Simulation summary

Formula  System  Theory  Remark  Vertical transition level relative to the valence band maximum of GaN, q = 0 → -1 [eV]  Franck-Condon shift in the final state of the 0 → -1 charge transition [eV]  Vertical transition level relative to the valence band maximum of GaN, q = -1 → 0 [eV]  Franck-Condon shift in the final state of the -1 → 0 charge transition [eV]  ΔQ (0/-1) [amu^½ Å]
interstitial H near the pseudomorphic Al0.5Ga0.5N/GaN(0001) interface  GaN side of interface 1 ((0001) Ga face, adjoining Al0.5Ga0.5N), distance 2.7 Å, bonded neighbors 1 N for charge +1 and 3 Ga for charge -1  HSE06 hybrid DFT  one site in one model; a metastable level; this method missed its lab check  3.08  1.06  1.14  0.88  2.2